Co0.45Fe0.29B0.26 glass | r2SCAN (remark: a learned potential made the glass) | density ρ: 7.795 g/cm3 | ⟨CN⟩: 12.1 | mean bond distance: 2.400 angstrom | formation energy E_f: -0.0125 eV/atom
hafnium lutetium oxynitride glass (Lu/(Hf+Lu) = 0.12, N/(N+O) = 0.5) | r²SCAN+rVV10 (remark: a learned potential made the glass) | density ρ: 10.03 g/cm3 | Young's modulus E: 162 GPa | average cation coordination: 5.85 | mean bond distance: 2.153 angstrom | formation energy E_f: -2.71 eV/atom
As0.4Te0.45Se0.15 glass | r²SCAN+rVV10 (remark: a learned potential made the glass) | density ρ: 5.178 g/cm3 | Young's modulus E: 18.5 GPa | ⟨CN⟩: 2.45 | mean bond distance: 2.601 angstrom | formation energy E_f: 0.0823 eV/atom
amorphous Ti42Nb32Zr26 oxide | r²SCAN+rVV10 (remark: a learned potential made the glass) | density ρ: 4.513 g/cm3 | Young's modulus E: 105 GPa | average cation coordination: 5.88 | mean bond distance: 2.005 angstrom | formation energy E_f: -3.22 eV/atom
Zr0.5Ti0.36La0.14O1.93 glass | r²SCAN+rVV10 (remark: a learned potential made the glass) | density ρ: 5.124 g/cm3 | Young's modulus E: 123 GPa | average cation coordination: 6.38 | mean bond distance: 2.139 angstrom | formation energy E_f: -3.58 eV/atom
amorphous Si51B27Na22 oxide | r²SCAN+rVV10 (remark: a learned potential made the glass) | density ρ: 2.239 g/cm3 | Young's modulus E: 51.9 GPa | average cation coordination: 4.03 | mean bond distance: 1.800 angstrom | formation energy E_f: -2.75 eV/atom
Co0.65Zr0.15Fe0.14B0.06 glass | r2SCAN (remark: a learned potential made the glass) | density ρ: 8.097 g/cm3 | ⟨CN⟩: 12.2 | mean bond distance: 2.592 angstrom | formation energy E_f: -0.0232 eV/atom
Zn0.51Si0.23W0.2Ga0.06O1.66 glass | r²SCAN+rVV10 (remark: a learned potential made the glass) | density ρ: 4.806 g/cm3 | Young's modulus E: 60.7 GPa | average cation coordination: 4.28 | mean bond distance: 1.856 angstrom | formation energy E_f: -2.15 eV/atom
Sn0.61Zn0.27Hf0.12O1.73 glass | r²SCAN+rVV10 (remark: a learned potential made the glass) | density ρ: 6.796 g/cm3 | Young's modulus E: 119 GPa | average cation coordination: 5.59 | mean bond distance: 2.060 angstrom | formation energy E_f: -1.96 eV/atom
non-crystalline silicon lanthanum titanium oxide (La/(Si+La+Ti) = 0.31, Ti/(Si+La+Ti) = 0.17) | r²SCAN+rVV10 (remark: a learned potential made the glass) | density ρ: 4.065 g/cm3 | Young's modulus E: 79.9 GPa | average cation coordination: 5.16 | mean bond distance: 2.054 angstrom | formation energy E_f: -3.30 eV/atom
Ge–Si–Te–S glass (10 at.% Ge, 20 at.% Si, 40 at.% Te and 30 at.% S) | r²SCAN+rVV10 (remark: a learned potential made the glass) | density ρ: 3.817 g/cm3 | Young's modulus E: 16.0 GPa | ⟨CN⟩: 2.62 | mean bond distance: 2.412 angstrom | formation energy E_f: -0.249 eV/atom
amorphous Ga25Si25S28Se22 | r²SCAN+rVV10 (remark: a learned potential made the glass) | density ρ: 3.464 g/cm3 | Young's modulus E: 43.6 GPa | ⟨CN⟩: 3.16 | mean bond distance: 2.341 angstrom | formation energy E_f: -0.427 eV/atom
La0.88Ti0.12O1.56 glass | r²SCAN+rVV10 (remark: a learned potential made the glass) | density ρ: 6.058 g/cm3 | Young's modulus E: 81.5 GPa | average cation coordination: 6.35 | mean bond distance: 2.419 angstrom | formation energy E_f: -3.65 eV/atom
As0.41Se0.23S0.36 glass | r²SCAN+rVV10 (remark: a learned potential made the glass) | density ρ: 3.662 g/cm3 | Young's modulus E: 14.5 GPa | ⟨CN⟩: 2.42 | mean bond distance: 2.341 angstrom | formation energy E_f: -0.0549 eV/atom
amorphous Si93B7 oxynitride with 54% N | r²SCAN+rVV10 (remark: a learned potential made the glass) | density ρ: 2.661 g/cm3 | Young's modulus E: 154 GPa | average cation coordination: 3.91 | mean bond distance: 1.679 angstrom | formation energy E_f: -1.79 eV/atom
Ge–Te–S glass (25 at.% Ge, 25 at.% Te and 50 at.% S) | r²SCAN+rVV10 (remark: a learned potential made the glass) | density ρ: 3.631 g/cm3 | Young's modulus E: 16.7 GPa | ⟨CN⟩: 2.52 | mean bond distance: 2.349 angstrom | formation energy E_f: -0.175 eV/atom
Co0.57Nb0.09B0.34 glass | r2SCAN (remark: a learned potential made the glass) | density ρ: 7.981 g/cm3 | ⟨CN⟩: 11.7 | mean bond distance: 2.368 angstrom | formation energy E_f: -0.0960 eV/atom
amorphous Si52Al29Y19 oxynitride with 40% N | r²SCAN+rVV10 (remark: a learned potential made the glass) | density ρ: 3.350 g/cm3 | Young's modulus E: 134 GPa | average cation coordination: 4.48 | mean bond distance: 1.904 angstrom | formation energy E_f: -2.40 eV/atom
Si0.54La0.4Zr0.06O1.8 glass | r²SCAN+rVV10 (remark: a learned potential made the glass) | density ρ: 4.383 g/cm3 | Young's modulus E: 78.1 GPa | average cation coordination: 5.43 | mean bond distance: 2.137 angstrom | formation energy E_f: -3.37 eV/atom
Si0.5K0.29P0.21O1.67 glass | r²SCAN+rVV10 (remark: a learned potential made the glass) | density ρ: 2.361 g/cm3 | Young's modulus E: 35.9 GPa | average cation coordination: 4.93 | mean bond distance: 2.126 angstrom | formation energy E_f: -2.73 eV/atom
As0.08Sb0.6S0.32 glass | r²SCAN+rVV10 (remark: a learned potential made the glass) | density ρ: 5.106 g/cm3 | Young's modulus E: 26.1 GPa | ⟨CN⟩: 2.78 | mean bond distance: 2.683 angstrom | formation energy E_f: -0.0246 eV/atom
amorphous Si94Al6 oxynitride with 13% N | r²SCAN+rVV10 (remark: a learned potential made the glass) | density ρ: 2.407 g/cm3 | Young's modulus E: 89.3 GPa | average cation coordination: 3.99 | mean bond distance: 1.647 angstrom | formation energy E_f: -2.67 eV/atom
amorphous Sb56As13Te31 | r²SCAN+rVV10 (remark: a learned potential made the glass) | density ρ: 5.997 g/cm3 | Young's modulus E: 26.3 GPa | ⟨CN⟩: 2.89 | mean bond distance: 2.853 angstrom | formation energy E_f: 0.0743 eV/atom
Co0.78Cr0.06B0.16 glass | r2SCAN (remark: a learned potential made the glass) | density ρ: 8.307 g/cm3 | ⟨CN⟩: 12.3 | mean bond distance: 2.440 angstrom | formation energy E_f: 0.0729 eV/atom